Simulation summary

Calculations on a pair made of a Ge substitutional on Si and an O substitutional on N (Ge$_{Si}$–O$_{N}$) in beta-trisilicon tetranitride with hybrid DFT (HSE06) (remark: the host may rearrange around Ge_Si–O_N(-3); some electrons of Ge_Si–O_N(-3) may be the host's own) yield a spin magnetic moment in the -3 charge state of 0 Bohr magnetons.
Calculations on a random alloy of LuV0.25Co0.75O3 (Pnma) with hybrid DFT (HSE06) yield a computed energy gap of 1.6 eV.
Calculations on the (010) surface of Fe3N (C2221) (ending in N over 2 Fe) with DFT (r2SCAN) yield a magnetic moment within the atomic spheres of the uppermost Fe atoms of 2.80 Bohr magnetons.
With hybrid DFT (HSE06), we obtain for the (010) surface plane of NbMoO$_{4}$ (#65) (terminated by O over NbMoO$_{2}$, from the bulk band edges) an ionization potential (IP) of 5.2 eV.
With hybrid DFT (HSE06), we obtain for a pair made of a C substitutional on Al and a C substitutional on Al (C$_{Al}$–C$_{Al}$) in alpha-aluminum(III) oxide a metastable (+2/+1) thermodynamic transition level above the valence band edge of 4.55 eV, a metastable (+2/+1) thermodynamic transition level below the conduction band edge of 3.56 eV, a metastable (-1/-2) thermodynamic transition level above the valence band edge of 5.03 eV, a metastable (-1/-2) thermodynamic transition level below the conduction band edge of 3.08 eV, a metastable (-2/-3) thermodynamic transition level above the valence band edge of 6.17 eV and a metastable (-2/-3) thermodynamic transition level below the conduction band edge of 1.94 eV.
With DFT (r2SCAN), we obtain for a pair of Ga_Ni and Ni_Ga antisite defects in B2 NiGa (charge: 0) a ΔE for site exchange of a nearby atom pair of 1.66 eV.
With DFT (r2SCAN), we obtain for the (010) surface plane of dicalcium ruthenate (Ca$_{2}$RuO$_{4}$) (#14) (terminated by O over O and Ca$_{2}$Ru) an E$_{vac}$ − E$_{F}$ of 4.1 eV.
With DFT (r2SCAN), we obtain for the (111) surface plane of LaAuOSe (#67) (terminated by half a plane of Au over La, from the bulk band edges) an E$_{vac}$ − E$_{CBM}$ of 2.2 eV.
With DFT (r2SCAN), we obtain for a pair made of a C substitutional on N and an interstitial H atom (C$_{N}$–H$_{i}$) in wurtzite aluminium nitride (remark: C_N–H_i(+4) may not be converged) a pair binding energy for C$_{N}^{+3}$ + H$_{i}^{+1}$ ⇌ (C$_{N}$-H$_{i}$)$^{+4}$ (isolated defects minus complex) of 0.20 eV.
With r2SCAN with HSE06 band edges, we obtain for a N monovacancy (V$_{N}$) in Be$_{2}$PN$_{3}$ (#36) (Wyckoff site 8b, x = 0.16, y = 0.17, z = 0.38) (remark: further charges may be stable) a (+3/+2) thermodynamic transition level above the valence band edge of 0.55 eV, a (+3/+2) thermodynamic transition level below the conduction band edge of 5.78 eV, a (+2/+1) thermodynamic transition level above the valence band edge of 0.90 eV, a (+2/+1) thermodynamic transition level below the conduction band edge of 5.42 eV, a (+1/-1) thermodynamic transition level above the valence band edge of 4.64 eV and a (+1/-1) thermodynamic transition level below the conduction band edge of 1.68 eV.
Calculations on a W interstitial (W$_{i}$) in Zn$_{2}$WO$_{4}$ (#15) with r2SCAN with HSE06 band edges (remark: further charges may be stable) yield a zero-phonon line (ZPL) for electron capture at q = +3 of 1.56 eV, a reorganization energy for electron capture by the q = +3 defect of 0.44 eV, a ⟨ħω⟩ (e⁻ capture, initial q = +3) of 38 meV, a classical ΔE$_{b}$ for nonradiative electron capture at charge +3 of 0.71 eV, a free-to-bound emission peak (radiative electron capture, initial q = +3) of 1.12 eV and an emission linewidth at 300 K for electron capture by the +3 charge state of 0.39 eV.
With r2SCAN with HSE06 band edges, we obtain for antisite Ca on the Bi sublattice (Ca$_{Bi}$) in CaBi$_{2}$O$_{4}$ (#12) (under the most favorable growth conditions for the defect) an E$_{form}$ (E$_{F}$ at midgap) of 0.84 eV.
Calculations on the (100) surface plane of Ba$_{3}$Y$_{2}$Cu$_{2}$PtO$_{10}$ (#12) (terminated by YO$_{2}$ over O, from the bulk band edges) with DFT (r2SCAN) yield an ionization potential (IP) of 3.5 eV.
Calculations on a La substitutional on Ba (La$_{Ba}$) in dibarium germanate (Ba$_{2}$GeO$_{4}$) (#14) (atomic position 4e: 0.04, -0.0, 0.3) with r2SCAN with HSE06 band edges yield a (+1/-1) thermodynamic transition level above the valence band edge of 4.33 eV and a (+1/-1) thermodynamic transition level below the conduction band edge of 1.49 eV.
Calculations on the (0001) surface plane of BaNiCo$_{3}$O$_{8}$ (#166) (terminated by half a plane of Ba over 4 O) with DFT (r2SCAN) yield an E$_{vac}$ − E$_{F}$ of 2.1 eV.
With r2SCAN+U on a learned potential's paths, we obtain for Ag vacancy (V$_{Ag}$) diffusion in Ag$_{2}$NiScF$_{7}$ (#44) (ion charge: 1, path: the easiest) a migration energy of 0.09 eV.